Calculated properties

| Compound | System | Functional | Remark | Result |
|---|---|---|---|---|
| pyridine adsorbed on Si(111), with one Cl on each top Si atom | coverage 0.87 per nm², intact | r2SCAN+rVV10 | - | surface deformation energy 0.00 eV; adsorbate preparation energy 0.00 eV; interaction energy of the deformed adsorbate and surface -0.31 eV; Ec^nl contribution to E_ads -0.22 eV |
| aniline adsorbed on α-cristobalite SiO2(101) with 4.9 Si-CH3 per nm² | coverage 0.61 × 10¹⁴ cm⁻², molecular state | r2SCAN+rVV10 | - | surface deformation energy 0.05 eV; adsorbate preparation energy 0.01 eV; interaction energy of the deformed adsorbate and surface -0.59 eV; Ec^nl contribution to E_ads -0.30 eV |
| atomic H adsorbed on fluorinated α-Al2O3(1-102), with 8.2 terminal F and 8.2 bridging F per nm² | 0.82 adsorbates per nm² | r2SCAN+rVV10 | the surface is metastable, as it has a lower form | surface deformation energy 0.00 eV; interaction energy of the deformed adsorbate and surface -0.07 eV; Ec^nl contribution to E_ads -0.03 eV; change in zero-point vibrational energy on adsorption 0.03 eV; highest harmonic ν̃ of the adsorbate 242 cm-1 |
| (1,5-cyclooctadiene)dimethylplatinum adsorbed on bare Cu(111) | coverage 1.14 × 10¹⁴ cm⁻², molecular state | r2SCAN+rVV10 | - | surface deformation energy 0.02 eV; adsorbate preparation energy 0.16 eV; interaction energy of the deformed adsorbate and surface -1.25 eV; Ec^nl contribution to E_ads -0.79 eV |
| CF3COOH on β-Si3N4(0001) (6.0 F/nm², 6.0 NH/nm²) | coverage 0.67 × 10¹⁴ cm⁻², molecular state | r2SCAN+rVV10 | - | surface deformation energy 0.05 eV; adsorbate preparation energy 0.01 eV; interaction energy of the deformed adsorbate and surface -0.70 eV; Ec^nl contribution to E_ads -0.26 eV |
| MoO2Cl2 on fluorinated m-HfO2(001) (7.6 bridging F/nm²) | coverage 0.95 × 10¹⁴ cm⁻², molecular state | r2SCAN+rVV10 | partly dissociated, with a bond stretched by over 18%; one of several forms of this termination; the surface is metastable, as it has a lower form | surface deformation energy 1.38 eV; adsorbate preparation energy 2.03 eV; interaction energy of the deformed adsorbate and surface -5.63 eV; Ec^nl contribution to E_ads -0.51 eV; change in zero-point vibrational energy on adsorption 0.04 eV; highest harmonic ν̃ of the adsorbate 1045 cm-1 |
| atomic O adsorbed on Si0.5Ge0.5(100)-(2×1), with one H on each dimer atom | 0.82 adsorbates per nm² | r2SCAN+rVV10 | one random arrangement of the alloy; a bond of the surface opens | surface deformation energy 1.17 eV; interaction energy of the deformed adsorbate and surface -7.60 eV; Ec^nl contribution to E_ads -0.06 eV; change in zero-point vibrational energy on adsorption 0.09 eV; highest harmonic ν̃ of the adsorbate 985 cm-1 |
| Mo(NMe2)4 adsorbed on TiN(111), with a full layer of O in the places of the next N, and H on one O in three | coverage 1.08 × 10¹⁴ cm⁻², molecular state | r2SCAN+rVV10 | an idealized termination; at best metastable, as a reacted form is lower in r2SCAN+rVV10 | surface deformation energy 0.08 eV; adsorbate preparation energy 0.20 eV; interaction energy of the deformed adsorbate and surface -1.38 eV; Ec^nl contribution to E_ads -0.71 eV |
| HBr on the hydroxylated (001) facet of anatase-phase TiO2 carrying 4.7 terminal OH groups per nm² | coverage 0.78 × 10¹⁴ cm⁻², molecular state | r2SCAN+rVV10 | the real surface's reconstruction is left out; at best metastable, as a reacted form is lower in r2SCAN+rVV10 | surface deformation energy 0.06 eV; adsorbate preparation energy 0.03 eV; interaction energy of the deformed adsorbate and surface -0.51 eV; Ec^nl contribution to E_ads -0.11 eV; change in zero-point vibrational energy on adsorption 0.05 eV; highest harmonic ν̃ of the adsorbate 1994 cm-1 |
| EtSH adsorbed on GaN(0001), with NH2 on three in four of the top Ga atoms and NH3 on the rest | coverage 0.95 × 10¹⁴ cm⁻², molecular state | r2SCAN+rVV10 | the slab has an unscreened polarization field | surface deformation energy 0.01 eV; adsorbate preparation energy 0.00 eV; interaction energy of the deformed adsorbate and surface -0.41 eV; Ec^nl contribution to E_ads -0.22 eV |
| acetylacetone (enol) adsorbed on Ru(0001), with a full layer of H in fcc hollows | coverage 0.99 × 10¹⁴ cm⁻², molecular state | r2SCAN+rVV10 | - | surface deformation energy 0.00 eV; adsorbate preparation energy 0.01 eV; interaction energy of the deformed adsorbate and surface -0.66 eV; Ec^nl contribution to E_ads -0.49 eV |